Q: What does SevenNet-l3i5 (machine-learned potential) give for the Ga1 In2 P2 Sb1(010) surface (Cm) (6.3 Å thick film)?
A: The surface energy is 0.48 J/m².

Q: What does PBEsol give for Ba1 Lu4 O9 Sr2 (R32)?
A: The energy of mixing from Ba3Lu4O9 and Sr3Lu4O9 in the R32 structure is -5.192 meV/atom.